Simulation summary

Q: What does DFT (r2SCAN) give for the (110) facet of V2MoSi [Ama2] (7.7 Å slab)?
A: The density of electronic states g(E) within roughly 0.2 eV on either side of the Fermi level is 0.858 states/eV per atom.

Task: estimate the DFT (r2SCAN) result for Tl substituting for Al (site 5 of 5) in La2AuAl7 [C222] (1 in 21).
Answer: density of electronic states g(E) within roughly 0.4 eV on either side of the Fermi level 0.334 states/eV per atom

Task: estimate the LC-ωPBE result for a neutral Cd-on-Co antisite in CdCoC2O6 [R-3] (40-atom cell).
Answer: theoretical electronic gap between occupied and empty levels 10.07 eV, net spin magnetic moment per cell 9 μ_B and largest atomic spin magnetic moment 2.701 μ_B

Task: estimate the DFT (r2SCAN) result for Sc2RuNi [P4/mmm].
Answer: unit-cell parameter a 3.200 Å, unit-cell edge length c 6.232 Å, D_calc 6.496 g/cm^3, avg. NN distance r_NN 2.744 Å and shortest nearest-neighbor distance 2.740 Å

Task: estimate the DFT (r2SCAN) result for the neutral V_P defect (site 1 of 4) in PbP2O6 [P21/c] (72-atom supercell).
Answer: net spin magnetic moment per cell 1 μ_B and largest atomic spin magnetic moment 0.386 μ_B

Q: What does PET-OMat-S (machine-learned potential) give for La4Cu4As3P [Imm2]?
A: The Voigt–Reuss–Hill shear modulus is 58.06 GPa, the modulus of elasticity (Hill average) is 142.6 GPa, the maximum zone-centre phonon frequency ω_max of the modelled cell is 306.7 cm-1, the mixing enthalpy with respect to P63/mmc LaCuP and P63/mmc LaCuAs is 2.419 meV/atom, the polycrystalline Poisson's ratio ν (Hill average) is 0.228 and the longitudinal sound velocity v_l (polycrystalline) is 4.873 km s⁻¹.

Task: estimate the hybrid DFT (HSE06) result for the (110) facet of Ag2Cu3 [P4/nmm] (8.1 Å slab).
Answer: density of electronic states g(E) within roughly 0.2 eV on either side of the Fermi level 0.221 states/eV per atom

Task: estimate the mBEEF result for the (110) surface of Ta8Nb [I4/mmm] (7.0 Å film).
Answer: density of electronic states g(E) within roughly 0.2 eV on either side of the Fermi level 1.431 states/eV per atom